Simulation summary

When the reaction [C4H9S]* + MoF6 → F* + [C4H9S]MoF5* at a full inhibitor layer of butanethiol (bound by BuSH → C4H9S* + ½ H2; 6.1 per nm²) on clean tungsten (110) surface (10 Pa gas pressure, 1.48 nm² cell) is calculated with transition-state theory on rev-vdW-DF2//r2SCAN+rVV10 (remark: not checked against measurements; each molecule is taken to wait as the bound ion; from a constrained structure, not a true saddle; the adsorbed precursor is ionized, so this holds only at about one per cell; the top may be a constrained point on the way into the layer; with estimated vibrations), the log10 of the rate constant of the reaction from the adsorbed state in s⁻¹ (400 °C) is -7.8.
We ran HSE06-D3(BJ)//r2SCAN+rVV10 on the reaction Si-H* + RuO4 → Si-(RuO4·H)* on α-cristobalite SiO2(101) with 4.9 Si-H per nm² (1.63 nm² cell) (remark: not checked against measurements) and found that its reaction energy (from the separated reactants to the adsorbed products) is -4.00 eV.
We ran transition-state theory on rev-vdW-DF2//r2SCAN+rVV10 on the reaction Rh(acac)3 → C15H20O6Rh* + H* (by C-H scission; Rh(acac)3 = tris(acetylacetonato)rhodium) on clean copper (111) surface (10 Pa gas pressure, 1.48 nm² cell) (remark: this method missed its lab check on sticking probabilities; a lower, reacted state exists) and found that its Arrhenius activation energy of the reaction from the adsorbed state (250 °C) is 0.72 eV, its log10 of the rate constant of the reaction from the adsorbed state in s⁻¹ (250 °C) is 5.3, its log10 of the reverse rate constant in s⁻¹ (250 °C) is 6.7 and its log10 of the reaction probability per collision (250 °C) is -9.6.
When the reaction Mo(PhEt)(PhEt·H)* + H2 → Mo(PhEt·H)(H2)* + PhEt (with the co-reactant's H-H bond parted) on product state of O-H* + Mo(PhEt)2 → O-Mo(PhEt)(PhEt·H)* on a-TiO2 at 4.1 OH nm⁻² (10 Pa gas pressure, 1.46 nm² cell) is calculated with transition-state theory on HSE06-D3(BJ)//r2SCAN+rVV10 (remark: not checked against measurements; a higher saddle may lie on the way; a lower path may exist; an unconfirmed saddle; from a constrained structure, not a true saddle; its electronic state is in doubt; one patch of a glass that a learned potential made; the precursor's own reaction is doubtful), the log10 of the rate constant of the reaction from the adsorbed state in s⁻¹ (250 °C) is -1.3.
When tricarbonyl(2,3-dimethylbutadiene)ruthenium adsorbed on hydroxylated hexagonal La2O3(0001), with 10.0 OH per nm² (1.20 nm² cell) is calculated with r2SCAN+rVV10 (remark: the slab has a lower form; the surface has many forms, and lower ones may exist), the change in the cell's dipole moment on adsorption (positive if its positive end points outward) is -0.21 e Å, the zero-point correction to the adsorption energy is 0.02 eV and the harmonic entropy of adsorption (250 °C, 1 bar) is -192 J/(mol K).
When tricarbonyl(trimethylenemethane)ruthenium adsorbed on Ru(0001), with a full layer of H in fcc hollows (1.01 nm² cell) is calculated with transition-state theory on r2SCAN+rVV10 (remark: not checked against measurements; another reaction may be faster), the Arrhenius activation energy of molecular desorption (250 °C) is 0.43 eV, the log10 of the prefactor of molecular desorption in s⁻¹ (250 °C) is 16.8, the log10 of the rate constant of molecular desorption in s⁻¹ (150 °C) is 11.7 and the log10 of the rate constant of molecular desorption in s⁻¹ (250 °C) is 12.7.
We ran transition-state theory on rev-vdW-DF2//r2SCAN+rVV10 on the reaction OH* + OctPO3H2 → C8H18O3P* + H2O (with further changes of bonds; OctPO3H2 = octylphosphonic acid) on amorphous HfO2 with 6.7 OH per 100 Å² of surface (10 Pa gas pressure, 2.39 nm² cell) (remark: this method missed its lab check on sticking probabilities; a lower path may exist; no saddle was found; one patch of a glass that a learned potential made; other bonds change too; with estimated vibrations) and found that its log10 of the net rate per site in s⁻¹, ignoring competing reactions (150 °C) is 4.3, its log10 of the net rate per site in s⁻¹, ignoring competing reactions (250 °C) is 4.2, its log10 of the net rate per site in s⁻¹, ignoring competing reactions (350 °C) is 4.2 and its log10 of the net rate per site in s⁻¹, ignoring competing reactions (450 °C) is 4.1.
We ran r2SCAN+rVV10 on the reaction RuO4 → RuO3* + O* at a full inhibitor layer of hexanethiol (bound by HexSH → C6H13S* + ½ H2; 5.6 per nm²) on clean (100)-oriented TiN surface (slab cell with a surface area of 1.78 nm²) (remark: its electronic state is in doubt; other bonds change too; the inhibitors move aside, over an unknown barrier) and found that its Bader charge of the reacting Ti atom at the transition state is 2.04 e, its Bader charge of the reacting Ru atom at the transition state is 1.69 e and its Bader charge of the reacting O atom at the transition state is -0.97 e.
We ran transition-state theory on ωB97M-V//r2SCAN+rVV10 on the reaction Ru(PhEt)(Et-chd·H)* + H2 → Ru(Et-chd·H)(H2)* + PhEt (with further changes of bonds, with the co-reactant's H-H bond parted) on hydroxylated monoclinic ZrO2(-111), with 4.5 bridging OH per nm², carrying the product of O-H* + Ru(PhEt)(Et-chd) → O-Ru(PhEt)(Et-chd·H)* (10 Pa gas pressure, 1.33 nm² cell) (remark: not checked against measurements; a lower path may exist; an unconfirmed saddle; other bonds change too; the saddle may be that of another motion; with estimated vibrations) and found that its log10 of the rate constant of the reaction from the adsorbed state in s⁻¹ (250 °C) is -2.2.
We ran r2SCAN+rVV10 on the reaction C8H11O3Si* + H* → C8H12O3Si at a full inhibitor layer of trimethoxy(phenyl)silane (bound by SiPh(OMe)3 + H* → SiC8H11O2* + CH4O; 1.8 per nm²) on amorphous Al2O3 with 7.2 OH per 100 Å² of surface (slab cell with a surface area of 1.11 nm²) (remark: this method missed its lab check on layers' densities and losses; one patch of a glass that a learned potential made; the slab has a lower form) and found that its activation barrier is 0.64 eV, its reaction energy (to the adsorbed products) is 0.64 eV, its reaction energy (to the separated products) is 2.05 eV and its desorption energy of the gaseous product is 1.42 eV.
When H2 adsorbed on Si(100)-(2×1), with one H on each dimer atom, carrying the product of RuO4 → RuO3* + O* (with further changes of bonds, opening one of the surface's Si-Si bonds, with one of its O inserted into a bond of the surface) (10 Pa gas pressure, 1.18 nm² cell) is calculated with transition-state theory on HSE06-D3(BJ)//r2SCAN+rVV10 (remark: not checked against measurements; the precursor's own reaction is doubtful; the reference surface relaxed to a lower form), the log10 of the equilibrium fractional coverage by the intact molecule, ignoring reactions (250 °C) is -7.3.
When tricarbonyl(trimethylenemethane)ruthenium adsorbed on a full inhibitor layer of (dimethylamino)trimethylsilane (bound by SiMe3(NMe2) + H* → SiC3H9* + C2H7N; 3.3 per nm²) on OH/H-terminated Si0.5Ge0.5(100) (Si-OH and Ge-H on every dimer, alternating from side to side along the row) (slab cell with a surface area of 1.22 nm²) is calculated with optB88-vdW//r2SCAN+rVV10 (remark: not checked against measurements; one random arrangement of the alloy), the molecular adsorption energy (negative if bound) is -0.62 eV.
When the reaction O-H* + Mo(PhEt)2 → O-Mo(PhEt)(PhEt·H)* (Mo(PhEt)2 = bis(ethylbenzene)molybdenum) on OH/NH-covered β-Si3N4(0001), with 6.0 OH nm⁻² and 6.0 NH nm⁻² (slab cell with a surface area of 1.50 nm²) is calculated with r2SCAN+rVV10 (remark: the slab has a lower form), the H-C distance at the transition state (a bond that the reaction forms) is 1.14 Å, the Mo-O distance at the transition state (a bond that the reaction forms) is 3.09 Å, the O-H distance at the transition state (a bond that the reaction breaks) is 1.96 Å, the lower bound on the transition state's imaginary frequency is 250 cm-1 and the zero-point correction to the transition-state energy (relative to the separated reactants) is 0.02 eV.
When the reaction Hf(NMe2)4 → C8H23HfN4* + H* (by C-H scission; Hf(NMe2)4 = tetrakis(dimethylamido)hafnium) at a full inhibitor layer of aniline (bound by aniline → C6H6N* + H*; 4.5 per nm²) on bare C54-TiSi2(001) slab (10 Pa gas pressure, 1.57 nm² cell) is calculated with transition-state theory on r2SCAN+rVV10 (remark: not checked against measurements; a higher saddle may lie on the way; the inhibitors move aside, over an unknown barrier; the slab has a lower form; with estimated vibrations), the log10 of the rate constant of the reaction from the adsorbed state in s⁻¹ (250 °C) is -17.0, the log10 of the reverse rate constant in s⁻¹ (250 °C) is 3.6 and the log10 of the reaction probability per collision (250 °C) is -30.9.
When the reaction RuCp2 → Ru(C5H5)* + C5H5* (RuCp2 = bis(cyclopentadienyl)ruthenium) on disordered RuO2 layer on Ru(0001), with 3.8 OH per nm² (a model of ruthenium's native oxide) (1.57 nm² cell) is calculated with rev-vdW-DF2//r2SCAN+rVV10 (remark: not checked against measurements; its electronic state is in doubt; one patch of a glass that a learned potential made), the reaction energy (from the separated reactants to the adsorbed products, with the surface annealed) is -0.35 eV.
We ran r2SCAN+rVV10 on tris(tert-butoxy)(hydroxy)silane adsorbed on a full inhibitor layer of aniline (bound by aniline → C6H6N* + ½ H2; 2.6 per nm²), less one molecule per cell, on clean molybdenum (110) surface (slab cell with a surface area of 1.54 nm²) (remark: not checked against measurements) and found that its molecular adsorption energy (negative if bound) is -1.45 eV.
When the reaction [C4H9O3P]H* + MoO2Cl2 → [C4H9O3P]MoOCl2(OH)* at a full inhibitor layer of butylphosphonic acid (bound by BuPO3H2 → PC4H10O3* + H*; 2.8 per nm²) on wurtzite CoO(0001) with 5.7 bridging OH per nm² (a model of cobalt's native oxide) (1.40 nm² cell) is calculated with rev-vdW-DF2//r2SCAN+rVV10 (remark: not checked against measurements; a chelated product may be lower; its electronic state is in doubt; this method nearly closes the oxide's gap), the reaction energy (from the separated reactants to the adsorbed products) is -0.88 eV.
When the reaction C6H6N* + H2 → aniline + H* at a full inhibitor layer of aniline (bound by aniline + OH* → C6H6N* + H2O; 2.7 per nm²) on Mo native oxide, modeled as a-MoO3 with 4.1 OH/nm² (10 Pa gas pressure, 1.46 nm² cell) is calculated with transition-state theory on rev-vdW-DF2//r2SCAN+rVV10 (remark: r2SCAN+rVV10 missed its lab check on layers' densities and losses; a lower path may exist; a structure isn't fully relaxed; one patch of a glass that a learned potential made), the log10 of the net rate per site in s⁻¹, ignoring competing reactions (150 °C) is -19.1, the log10 of the net rate per site in s⁻¹, ignoring competing reactions (250 °C) is -14.9, the log10 of the net rate per site in s⁻¹, ignoring competing reactions (350 °C) is -12.1 and the log10 of the net rate per site in s⁻¹, ignoring competing reactions (450 °C) is -10.1.
We ran r2SCAN+rVV10 on the reaction CoCp(CO)2 → Co(C5H5)(CO)* + CO* (CoCp(CO)2 = dicarbonyl(cyclopentadienyl)cobalt) on clean cobalt (0001) surface (slab cell with a surface area of 0.84 nm²) (remark: this method missed its lab check on barriers) and found that its activation barrier (from the adsorbed state) is 0.20 eV and its transition-state energy (relative to the separated reactants) is -2.52 eV.
When the reaction Ru(EtCp)2 → Ru(EtCp)* + EtCp* (Ru(EtCp)2 = bis(ethylcyclopentadienyl)ruthenium) on bare Rh(111) (0.99 nm² cell, gas at 10 Pa) is calculated with transition-state theory on optB88-vdW//r2SCAN+rVV10 (remark: r2SCAN+rVV10 missed its lab check on sticking probabilities; a higher saddle may lie on the way; crowded by its periodic images; its electronic state is in doubt; r2SCAN+rVV10's magnetism here may be an artefact), the log10 of the reverse rate constant in s⁻¹ (250 °C) is 4.6 and the log10 of the reaction probability per collision (250 °C) is 0.0.